{"compound": "Lu2OsPt", "space_group": "Fm-3m", "method": "r2SCAN meta-GGA", "mass density [g/cm3]": 16.08, "cohesion energy [eV per atom]": 6.37, "D(E_F) [per eV per atom]": 0.256}
{"compound": "ScOI", "space_group": "R-3m", "method": "optB86b-vdW", "mass density [g/cm3]": 5.13, "decomposition energy (negative if stable) [meV per atom]": 78}